Calculated properties

Crystal, Symmetry, System, Functional, Remark, Result
BaNb2O6, Pmma, -, r²SCAN, has imaginary modes, most imaginary phonon frequency -208 cm-1; highest phonon frequency 927 cm-1; highest longitudinal phonon frequency at gamma 897 cm-1
TlAgSe, Pnma, conduction electrons, HSE06 + SOC, -, Seebeck coefficient at 600 K (doping 1e+18 per cm³) -525 μV/K; Seebeck coefficient at 600 K (doping 1e+19 per cm³) -332 μV/K; Seebeck coefficient at 600 K (doping 1e+20 per cm³) -164 μV/K; Seebeck coefficient at 600 K (doping 1e+21 per cm³) -73 μV/K
sodium yttrium oxide, C2/c, conduction electrons, r2SCAN + SOC, -, Seebeck coefficient at 300 K (doping 1e+18 per cm³) -575 μV/K; Seebeck coefficient at 300 K (doping 1e+19 per cm³) -378 μV/K; Seebeck coefficient at 300 K (doping 1e+20 per cm³) -192 μV/K; Seebeck coefficient at 300 K (doping 1e+21 per cm³) -63 μV/K
MgZnNiTi3O9, P3, at 300 K, r2SCAN+U, -, lattice thermal conductivity 5.8 W/(m K); isotopically pure lattice thermal conductivity 5.9 W/(m K); lattice thermal conductivity in 100 nm grains 4.0 W/(m K); lattice thermal diffusivity 1.9 mm²/s; isochoric heat capacity 3.03 MJ/(m³ K); heat capacity weighted anharmonic linewidth percent of frequency 2.4
Mg2Pt3O8, C2/m, -, r²SCAN, -, "rms displacement at 298 K (Mg, a) 0.080 Å; rms displacement at 298 K (Mg, b) 0.076 Å; rms displacement at 298 K (Mg, c) 0.081 Å; rms displacement at 298 K (Pt, a) 0.069 Å; rms displacement at 298 K (Pt, b) 0.054 Å; rms displacement at 298 K (Pt, c) 0.055 Å"
Sr2TaMoO6, I4/m, -, r2SCAN+U, -, volume 13.1 Å³/atom
BaSrInNbO6, F-43m, conduction electrons, HSE06 + SOC, -, Seebeck coefficient at 300 K (doping 1e+18 per cm³) -763 μV/K; Seebeck coefficient at 300 K (doping 1e+19 per cm³) -565 μV/K; Seebeck coefficient at 300 K (doping 1e+20 per cm³) -368 μV/K; Seebeck coefficient at 300 K (doping 1e+21 per cm³) -177 μV/K
DySBr, Pmmn, hole carriers, HSE06, -, Seebeck coefficient at 600 K (doping 1e+18 per cm³) 598 μV/K; Seebeck coefficient at 600 K (doping 1e+19 per cm³) 401 μV/K; Seebeck coefficient at 600 K (doping 1e+20 per cm³) 212 μV/K; Seebeck coefficient at 600 K (doping 1e+21 per cm³) 89 μV/K
B19 VPt, Pmma, "V 2p core electrons, reference: vanadium, in space group 229", r²SCAN, -, binding energy from the Fermi level 512.25 eV; binding energy shift 0.15 eV; initial state part of the shift 0.55 eV; screening part of the shift -0.40 eV
suzukiite (BaVSi2O7), -, -, r2SCAN+U, -, mean phonon frequency (Ba) 108 cm-1; mean phonon frequency (V) 356 cm-1; mean phonon frequency (Si) 600 cm-1; mean phonon frequency (O) 488 cm-1
AgAlCr4S8, F-43m, at 600 K, r²SCAN, -, frequency below which heat is carried in 100 nm grains (50%) 60 cm-1; frequency below which heat is carried in 100 nm grains (90%) 207 cm-1
RbSb2F7, P21/c, -, r2SCAN+rVV10, -, highest phonon frequency 572 cm-1; mean phonon frequency 226 cm-1; Debye temperature of the mean phonon frequency 434 K; widest phonon gap 16 cm-1; zero point energy 42.1 meV/atom; isochoric specific heat at 298 K 0.475 J/(g K)
Eu2(CN2)Cl2, C2/m, -, r²SCAN, -, nearest neighbours (C–N) 1.23 Å; nearest neighbours (Eu–N) 2.58 Å; nearest neighbours (Eu–Cl) 2.98 Å
magnesium thiogallate, C2/c, -, HSE06, -, electronic permittivity 5.00; refractive index 2.24; birefringence 0.076; reflectance below the gap 0.146; electronic polarisability 20.1 Å³ per formula unit
Ag2GeTe3, Cmc21, -, r2SCAN + SOC, "The undoped crystal's own electrons and holes change the coefficient by 10 μV/K or more up to 10¹⁸ per cm³ at 300 K, up to 10¹⁹ at 600 K and up to 10²⁰ at 900 K, and the second set's often at heavier doping and lower temperature too. Those values, of which some even have their sign reversed, hang on the gap, and on giving electrons and holes the same relaxation time. r2SCAN usually makes a gap too narrow. HSE06 gives these bands a gap of 0.44 eV", undoped Seebeck coefficient with scattering by density of states (300 K) -230 μV/K; undoped Seebeck coefficient with scattering by density of states (600 K) -135 μV/K; undoped Seebeck coefficient with scattering by density of states (900 K) -92 μV/K
SrVAsO6, P-31c, hole carriers, HSE06 + SOC, "The holes are so heavy that they may hop rather than move in bands, which the calculation assumes", highest power factor over relaxation time (300 K) 20 ×10¹⁰ W/(m K² s); highest power factor over relaxation time (600 K) 24 ×10¹⁰ W/(m K² s); highest power factor over relaxation time (900 K) 25 ×10¹⁰ W/(m K² s)